Simulation summary

short-circuited Pt(111)/wurtzite AlN(0001)/Pt(111) capacitor, 8 cation planes thick, fcc Pt strained to fit the film, abrupt single-domain model, with 1/3 N removed and 1/3 O added for each outermost cation at its top interface, polarized toward the top interface | r²SCAN+rVV10 (remark: the same calculation in HSE06 missed its lab check; an electrode reconstructed) | electron barrier Φ$_e$ at the interface with negative bound polarization charge 3.48 eV | Φ$_n$ (P pointing toward the interface) 2.67 eV | hole barrier Φ$_h$ at the interface with negative bound polarization charge 1.42 eV | hole injection barrier at the electrode to which the polarization points 2.23 eV
monoclinic Ga$_2$O$_3$, F atom occupying an O lattice site adjacent to a Ge atom occupying a Ga lattice site, charge 0, on the O site with 3 Ga at 1.84 to 1.94 Å and the Ga site with 4 O at 1.84 to 1.87 Å, atom: Ge with 3 O at 1.84 to 1.91 Å and 1 Ga at 2.60 Å, part of the defect | DFT (r2SCAN) | ground-state partial charge on germanium from Bader analysis 1.49 e
wurtzite AlN in P63mc, Au on Al's site, net spin 1 μB at charge -1 and 0 μB at charge -2 | HSE06 + one-dimensional multiphonon theory (remark: the carrier changes its orbital on the way; from an extrapolated curve; other routes probably dominate; such values missed their lab check badly, and real capture can be far faster) | hole trapping cross-section at room temperature, direct multiphonon mechanism, trap charge -2 before capture 3.4e-22 cm² | hole trapping cross-section at 150 K, direct multiphonon mechanism, trap charge -2 before capture 4.6e-23 cm² | hole trapping cross-section at 450 K, direct multiphonon mechanism, trap charge -2 before capture 3.3e-21 cm² | C$_p$ (300 K, direct multiphonon capture, defect charge q = -2 before capture) 3.2e-15 cm³/s | activation energy of the hole capture cross section near 300 K for charge state -2 0.12 eV
free-standing defect-free h-BN monolayer with one Cr adatom, at 2% biaxial tensile strain, landing site, 72 atoms in the sheet supercell | HSE06+rVV10 on r²SCAN+rVV10 geometries | highest occupied level relative to vacuum on the atom side -4.04 eV | bottom empty electronic level, measured from the vacuum level on the side where the atom sits -1.68 eV
amorphous oxide of In and Ga in the atomic ratio 1:5, Ga atom (neighbours O at 1.77, 1.87, 1.88 and 2.06 Å; nearest metal Ga at 2.95 Å; 2.31 Å from the defect) at an O vacancy (charge +2; the missing O was bonded to 1 In and 2 Ga; nearest metals Ga at 2.1 Å, Ga at 2.3 Å, In at 2.4 Å, Ga at 3.1 Å and Ga at 3.2 Å) | LAK ΔSCF on r²SCAN geometries (remark: not checked against measurements; a learned potential made the glass; includes a lasting rearrangement of the glass; without the cell's charged background, about 0.2 eV higher per unit of positive charge) | core-electron binding energy shift ΔCEBE of Ga 2p from the Ga mean in the defect-free film 0.12 eV
amorphous oxide of In and Zn in the atomic ratio 1:5, random atom, defect-free | HSE06 ΔSCF on r²SCAN geometries (remark: not checked against measurements; a learned potential made the glass) | average O 1s BE shift for the 20 sites with 1 In and 3 Zn nearest neighbors (vs. the O mean in the defect-free film) -0.01 eV | mean O 1s binding energy of the 16 sites bound to 4 Zn minus that of all O atoms in the defect-free film -0.01 eV | avg. ΔBE(Zn 2p) (12 sites, vs. mean Zn BE of the defect-free film) -0.01 eV | Zn 2p core-level shift (CLS) from the mean Zn 2p BE of the defect-free film, minimum across 12 sites -0.22 eV | maximum ΔE$_B$(Zn 2p) over 12 sites, referenced to the mean for Zn in the defect-free film 0.27 eV | site-to-site variation (1σ) in the Zn 2p core-level shift across 12 sites 0.17 eV
Y/W co-substituted Hf$_{0.5}$Zr$_{0.5}$O$_2$ (monoclinic, P21/c) with cation fractions of 6.25% and 3.12%, respectively, zero stress, one Zr$_{15}$Hf$_{14}$Y$_2$WO$_{64}$ special quasirandom structure (SQS) | r²SCAN+rVV10 (remark: not checked against measurements) | relative energy (polar Pca2_1 phase = 0) -30.4 meV per formula unit
Ir in Fm-3m, no. 225, randomly placed Ag atoms on Ir sites, concentration of 12.0 per 100 host sites | r²SCAN on PBEsol geometries | electronic density of states at the Fermi energy, N(E$_F$) 0.90 states/(eV atom)
amorphous indium gallium zinc oxide with an atomic ratio of In:Ga:Zn = 3:2:1, Ga atom (bonded to 5 O; 2.61 Å from the defect) at an O vacancy holding two H (charge +2; as one H on metal and a hydroxyl; the missing O was bonded to 2 In, 1 Ga and 1 Zn; nearest metals Zn at 1.8 Å, Ga at 1.9 Å, In at 2.8 Å, In at 2.8 Å and In at 3.2 Å) | DFT (r2SCAN) (remark: not checked against measurements; a learned potential made the glass; without the cell's charged background, about 0.2 eV higher per unit of positive charge; with the core hole its sign may differ) | Ga 1s binding energy shift in the initial-state approximation, relative to the Ga mean in the pristine film 0.28 eV | ΔE$_B$(Ga 1s, initial state) with respect to the same site in the defect-free cell 0.32 eV
substitutional N on an O site near the amorphous Al$_2$O$_3$/amorphous InGaZnO$_4$ interface, interface 2, depth 5.2 Å into a-Al$_2$O$_3$, 3 aluminum neighbors | hybrid DFT (HSE06) (remark: one site in one model) | M$_{tot}$ (spin) for charge state -1 0.00 μB | shortest bond distance from the N atom, to a neighbouring Al, charge state -1 1.795 Å | atomic charge of N in the intrinsic atomic orbital basis, charge state -1 -1.15 e
Σ27 (115)[1-10] symmetric tilt GB in fcc Cu containing P, occupying Cu lattice sites, 1.0 solutes per nm² | DFT (r2SCAN) (remark: may depend on the cell's size) | shortest P–Cu interatomic distance 2.43 Å | Bader-analysis charge state of the phosphorus solute (negative = electrons gained) -0.56 e | normal expansion relative to the clean grain boundary -0.01 Å
alpha-quartz SiO$_2$, Zr atom occupying a Si lattice site adjacent to a Si-site vacancy, μ$_{tot}$(q = -2) = 0 μB, μ$_{tot}$(q = -3) = 1 μB, q = -2 in a metastable atomic configuration | DD-r²SCAN (remark: it has rearranged away from the named sites; the same atoms are lower as another defect; a lower electronic state was found; one charge is never the lowest (negative U); an unsure charge correction; one vibration describes it poorly; such values missed their lab check) | HR factor, q = -2, starting at the q = -3 geometry 70 | accepting-mode phonon energy ħΩ for charge state -2, along the -2/-3 configuration coordinate 52 meV | HR factor, q = -3, starting at the q = -2 geometry 300 | accepting-mode phonon energy ħΩ for charge state -3, along the -2/-3 configuration coordinate 16 meV
the gas-phase protolysis SiH(N(CH3)2)3 + HBr → SiHBr(N(CH3)2)2 + HN(CH3)2 | r²SCAN-D4//ωB97X-D3(BJ) | ΔH of reaction at 298 K -38.9 kJ/mol
reaction SiCl* → Cl* + Si* on Si-terminated tetragonal WSi2(112) precovered with 14.5 Si per nm², slab area 1.24 × 10⁻¹⁴ cm² per cell | rev-vdW-DF2 (remark: not checked against measurements; the surface itself rearranges; the layer rearranges into a lower form than its reference; the search may have missed a lower arrangement of the layer) | reaction energy E$_{rxn}$, non-interacting separate adsorbates -0.18 eV
Fe in place of Ga at the 180° domain wall on (21-30) in wurtzite GaN, an IDB* with a kink every 2½ cells, whose step moves those kinks, charge 0, one defect per 87 Å² of wall | r²SCAN+rVV10 | shortest Fe bond length at the most stable site at the domain wall 1.93 Å | Fe Bader charge at the energetically favored wall site 1.53 e | magnetic moment of Fe (at its best place at the wall) 3.89 μB | d$_{min}$(Fe) in the preferred domain 1.96 Å | net Bader charge of Fe in the lower-energy domain 1.54 e | magnetic moment of Fe (in its preferred domain) 3.90 μB
a-HfAl$_2$O$_5$, one N2 molecule, energetically preferred site in one glass model, centered 2.12 Å from the nearest atom of the unperturbed network, closest approach N–O at 2.40 Å | r²SCAN on r²SCAN+rVV10 geometries (remark: not checked against measurements; a learned potential made the glass; for the intact gas, which may also react with the glass) | incorporation energy relative to the isolated gas species (negative if bound) 1.10 eV
the reaction CCCC(C)O* → CCCCC* + O* on Al/Cu-terminated θ-CuAl2(101) | r²SCAN+rVV10//rev-vdW-DF2 (remark: not checked against measurements; the surface itself rearranges) | reaction energy E$_{rxn}$, non-interacting separate adsorbates -0.97 eV
reaction Co(iPr-dad)2* → Co(iPr-dad)* + iPr-dad* on Co/Si-terminated CoSi(100) precovered with 15.4 Si per nm², 1.56 nm² cell, iPr-dad: 1,4-diisopropyl-1,4-diazabutadiene | harmonic transition-state theory on optB88-vdW//rev-vdW-DF2 (remark: the same calculation in rev-vdW-DF2 missed its lab check on clean surfaces' barriers; the surface itself rearranges; an adsorbed state may be short-lived; the barrier may be far too high, as the path may not begin at the reactant's lowest pose; the layer is metastable; only an estimate, as no saddle converged) | log10(k$_f$/s⁻¹) at 200 °C 4.8 | log10(k$_f$/s⁻¹) at 300 °C 6.0 | log10(k$_f$/s⁻¹) at 400 °C 6.8
anatase TiO$_2$, Ti-site vacancy, μ$_{tot}$(q = -2) = 0 μB, μ$_{tot}$(q = -3) = 1 μB, q = -2 in a metastable atomic configuration | hybrid DFT (HSE06) (remark: one charge is never the lowest (negative U); a lower electronic state was found; one vibration describes it poorly; such values missed their lab check) | HR factor, q = -2, starting at the q = -3 geometry 29 | accepting-mode phonon energy ħΩ for charge state -2, along the -2/-3 configuration coordinate 85 meV | accepting-mode phonon energy ħΩ for charge state -3, along the -2/-3 configuration coordinate 39 meV
rutile GeO2 in P42/mnm, interstitial H, charge +1, no free-carrier scattering, 1e20 defects/cm³, averaged over directions | PBEsol (partly with r²SCAN force constants) + T-matrix and Boltzmann transport (remark: the same calculation in r2SCAN missed its lab check on dopants that give free carriers; the defect's scattering is probably a little low) | lattice thermal conductivity κ$_L$ at room temperature with the defect modeled as a massless force-constant perturbation 41.2 W/(m·K)
wurtzite ZnO in P6$_3$mc, no. 186, Al atom occupying a Zn lattice site adjacent to a Mg atom occupying a Zn lattice site, charge +1, Cs symmetry, local vibrational mode: the 8th highest of 9, in a phonon gap | DFT (r2SCAN) (remark: its lab check passed, but had no case like this) | harmonic vibrational wavenumber 302 cm⁻¹ | ω$_{harm}$ (²⁶Mg substituted for ²⁴Mg at the defect Mg) 301 cm⁻¹
borophosphosilicate glass with three B and two P to 14 Si (modelled as Si28B6P4O75), reaction B-O + CH3OH → B-OCH3 + H-O of one molecule with one B-O bond, at one 1.36 Å bond picked as typical, with the attacked B bonded to 3 O, and the leaving O to 1 B and 1 Si at an angle of 139° to the bond | rev-vdW-DF2 on r²SCAN+rVV10 geometries (remark: barely checked against measurements; the glass is a bond-switching model; probably about 0.2 eV too low, to judge by coupled cluster on molecules) | energy of the transition state with respect to the separated reactants (free molecule and glass) 1.32 eV
reaction Ni(tmeda)Cl2* + Al(N(CH3)2)2* → Ni(tmeda)Cl* + Al(N(CH3)2)2Cl* on Al-terminated NiAl(100), tmeda: tetramethylethylenediamine | r²SCAN+rVV10//rev-vdW-DF2 (remark: the same calculation in rev-vdW-DF2 missed its lab check; the barrier may be far too high, as the path may not begin at the reactant's lowest pose) | activation barrier from reactants adsorbed at infinite separation 1.45 eV
monoclinic ZrO2 in P21/c, Ge on Zr's site next to Ge on Zr's site, in its lowest form at each charge | hybrid DFT (HSE06) (remark: the supercell may bias an open shell's anisotropy; not checked against measurements) | ΔE$_f$ (q = +1, E$_F$ = E$_{VBM}$) at a hydrostatic volume change ΔV/V$_0$ = -1.5% -130 meV | ΔE$_f$ (q = +1, E$_F$ = E$_{VBM}$) at a hydrostatic volume change ΔV/V$_0$ = +1.5% 66 meV | ΔE$_{form}$ (-2% biaxial strain, (001) plane, q = +1, E$_F$ at VBM) -1000 meV | ΔE$_{form}$ (+2% biaxial strain, (001) plane, q = +1, E$_F$ at VBM) 592 meV | strain-induced shift in formation energy for charge state q = +1 with E$_F$ at the valence band maximum, uniaxial stress along [100], ε = -1% -77 meV | strain-induced shift in formation energy for charge state q = +1 with E$_F$ at the valence band maximum, uniaxial stress along [100], ε = +1% 69 meV